α-cristobalite SiO2(101) with 4.9 single silanols per nm², band of the O-H stretch of weakly hydrogen-bonded OH bonded to Si (the lower in wavenumber of 2 such; 2 modes per cell) at the reacting site before the step O-H* + HfI4 → O-HfI3* + HI, 1.6 nm² cell; DFT (PBEsol) (remark: not checked against measurements; rough, from few k-points); infrared intensity (per cell, summed over both in-plane directions): 1100 km/mol
clean Si(001)-2×1, band of the rock of AsH2 bonded to Si (one mode per cell) at the reacting site after the step AsH3(g) → AsH2* + H* (at the two atoms of one dimer (bare Si and bare C)), 2.4 nm² cell; r2SCAN+rVV10 (remark: not checked against measurements; the product may have lower forms); infrared intensity (per cell, field normal to the surface): 0.1 km/mol
amorphous InGaZnO4 with 6.9 OH/nm², band of the antisymmetric deformation of CH3 bonded to C (2 modes per cell) at the reacting site before the step O-H* + O-ZnEt* → (O)2Zn* + C2H6 (earlier: ZnEt2 binds at O-H and loses Et as C2H6), A_cell = 1.2 nm²; rev-vdW-DF2 (remark: not checked against measurements; one small patch, and a learned potential made the glass); infrared intensity (per cell, field normal to the surface): 1.2 km/mol
adsorbate-free Ru(0001), band of the Ru-F stretch of F bonded to Ru and W (mixed with the Ru-W stretch of W bonded to four F and three Ru; one mode per cell) at the reacting site before the step WF4* → WF3* + F* (earlier: WF6 dissociates at its bond to F, then the fragment gives F to the face), A_cell = 1.0 nm²; rev-vdW-DF2 (remark: not checked against measurements); infrared intensity (per cell, field normal to the surface): 6.6 km/mol
monoclinic HfO2(001) after amination, bearing bridging NH2 at 3.8 nm⁻² and bridging OH at 3.8 nm⁻², band of the wag of NH2 bonded to two Hf (mixed with the twist of NH2 bonded to two Hf; 2 modes per cell) at the reacting site before the step N-H* + MoO2Cl2 → N-MoO2Cl* + HCl, A_cell = 1.1 nm²; DFT (PBEsol) (remark: not checked against measurements); infrared intensity (per cell, field normal to the surface): 2.7 km/mol
hydroxylated α-Al2O3(0001), with 15.3 bridging OH per nm², band of the O-H stretch of OH bonded to two Al (the higher in wavenumber of 2 such; 3 modes per cell) at the reacting site before the step O-H* + Si(nPr)Cl3 → O-Si(nPr)Cl2* + HCl, 1.4 nm² cell; rev-vdW-DF2 (remark: not checked against measurements); infrared intensity (per cell, field normal to the surface): 30 km/mol
β-Si3N4(0001) (NH2: 6.0 nm⁻², NH: 6.0 nm⁻²), band of the C-C stretch of CH2 bonded to C and Si (mixed with the rock of CH3 bonded to C; C-C stretch of CH3 bonded to C; the lower in wavenumber of 2 such; one mode per cell) at the reacting site after the step N-H* + Si(nPr)Cl3 → N-Si(nPr)Cl2* + HCl, A_cell = 1.5 nm²; rev-vdW-DF2 (remark: not checked against measurements; the product may have lower forms); infrared intensity (per cell, field normal to the surface): 0.3 km/mol
adsorbate-free Mo(110), band of the skeletal bend at CH bonded to two C and two Mo (mixed with the skeletal bend at CH bonded to two C and Mo; the lower in wavenumber of 2 such; one mode per cell) at the reacting site after the step C5H5* → C5H4* + H* (earlier: Cp is adsorbed alone), A_cell = 1.1 nm²; rev-vdW-DF2 (remark: not checked against measurements; the product may have lower forms); infrared intensity (per cell, field normal to the surface): 0.0 km/mol